First-principles data

Calculations on a missing gallium atom (V_Ga) in CuAu-I ordered In0.5Ga0.5As (P-4m2) with r2SCAN+rVV10 with HSE06 band edges (remark: further charges may be stable) yield a no-phonon line energy for hole trapping by the defect in charge state -3 of 0.48 eV, a Franck–Condon shift for hole capture at charge -3 of 0.07 eV, a PL peak position for radiative hole capture by the -3 charge state of 0.40 eV and a 300 K emission peak width (FWHM) for capture of a VBM hole by the -3 charge state of 0.15 eV. Calculations on dilute-limit Cu incorporation in Y4C5 (yttrium carbide) (Pbam) with r2SCAN meta-GGA (remark: it replaces C) yield a heat of solution ΔH_sol at the solubility limit of 1.79 eV and a ΔV of 2.2 Å³ per solute atom. With r2SCAN meta-GGA, we obtain for dilute-limit Mn incorporation in face-centered cubic metallic rhodium (remark: it replaces Rh) a ΔH_sol (elemental solute reference) of -0.84 eV, a heat of solution ΔH_sol at the solubility limit of 0.19 eV, a ΔV of 0.0 Å³ per solute atom and a magnetic moment m of the solute of 3.7 μB. With HSE06 on a learned potential's paths, we obtain for V_Bi migration in BiAuO3 (bismuth gold oxide) (Pbcm) (ion charge: 3, path: the easiest) a migration barrier of 2.24 eV.